crystal; system; theory; remark; N 1s core-level shift relative to N bonded to 2 C and Zr in gas-phase Zr(NMe2)4 [eV]
hydroxylated (-111) surface of monoclinic HfO2 with 2.3 terminal and 2.3 bridging OH groups per nm²; "N atom (in C4H13N2OZr; bonded to 2 C and Zr, and to Hf of the surface; one of 2 alike) of the adsorbed product of the step O-Zr(NMe2)3* + H2O → O-Zr(NMe2)2(OH)* + HNMe2 (earlier: Zr(NMe2)4 binds at O-H and loses NMe2 as HNMe2), surface concentration Γ = 0.76 nm⁻²"; PBEsol ΔSCF on r²SCAN+rVV10 geometries; "not checked against measurements; the product may have lower forms"; 0.24